First-principles data

## [NbO(O2)(OH)(H2O)3]⁰(aq), distorted pentagonal bipyramidal, singlet, ligand bound by 2 O; ligand, in any protonation state: peroxide
ωB97M-V/SMD//B3LYP-D4 with no outer waters results
lowest Wiberg bond order from Nb to the ligand's O: 0.68
highest Wiberg bond order from Nb to the ligand's O: 0.69
Nb–oxo bond order (Wiberg): 1.79
Nb-OH bond order (Wiberg): 0.69
smallest Wiberg bond order among the Nb–OH2 bonds: 0.16
largest Nb–water Wiberg bond order: 0.32